Computed values

monoclinic Cr4Al [C2/m]; r²SCAN; lattice constant a: 9.072 Å; lattice constant b: 2.871 Å; lattice constant c: 6.415 Å; density: 6.604 g/cm³; mean distance to the nearest neighbour: 2.449 Å; mean distance from Al to its 14 nearest neighbours: 2.668 Å
orthorhombic Sc2SiAl [Pmma], in the Sc2GaAl lattice; AM05; density of states within about 0.2 eV of the Fermi level: 0.830 states/eV per atom
rhombohedral Ca2Y4SO7 [R3m]; GGA-PBEsol (remark: without LO-TO splitting); highest zone-center phonon frequency: 518 cm⁻¹
tetragonal Sr2MnTeO6 [I4/m]; r²SCAN+rVV10 (remark: not the ground state; doubtful: it includes the strain energy of another functional's geometry); formation energy: -2.40 eV per atom
hexagonal YAu2Al3 [P6/mmm]; HSE; theoretical band gap: 0.00 eV
monoclinic AlNbO4 [P2/c]; GGA-PBEsol (remark: without LO-TO splitting); highest zone-center phonon frequency: 831 cm⁻¹
cubic Ce3GaN [Pm-3m]; AM05; elastic constant C44: 39.64 GPa; largest spin moment on one atom: 0.499 μB; Poisson's ratio (Hill average): 0.244; longitudinal speed of sound in a polycrystal: 4.376 km/s; transverse speed of sound in a polycrystal: 2.546 km/s; elastic Debye temperature: 302.1 K
orthorhombic RbO2Cl [Cmcm], [001]–[100] shear strain: +5.4%; r²SCAN; lowest optical phonon at the zone centre (negative if imaginary): 21.69 cm⁻¹; mean electronic relative permittivity: 2.456; long-wavelength refractive index (mean over directions): 1.567
tetragonal Ta3TiRh2 [P4mm]; r²SCAN+SOC; volume: 16.3 Å³ per atom
tetragonal HfZrZnIn [P4mm]; GGA-PBEsol; formation energy: -0.27 eV per atom
cubic CoZn [Pm-3m]; LAK (remark: doubtful); largest spin moment on one atom: 1.794 μB
tetragonal LaZn2Al2 [I4/mmm]; GGA-PBEsol; formation energy: -0.46 eV per atom